Simulation summary

amorphous InGaZnO4 with 6.9 OH groups/nm², In atom (in C10H14InO4; bonded to 4 O, and to 2 O of the surface) of the adsorbed product of the step O-H* + In(acac)3 → O-In(acac)2* + Hacac, coverage = 0.86/nm2 by r2SCAN+rVV10 (remark: one small patch, and a learned potential made the glass; the surface is metastable, as it has a lower form; the product may have lower forms) → smallest bond length d(In–O) 2.11 Å, maximum In–O bond length 2.19 Å, minimum In–O bond distance to the substrate 2.09 Å, longest adsorbate–surface In–O bond 2.21 Å, perpendicular height above the outermost heavy atom of the adsorbate-free substrate 0.9 Å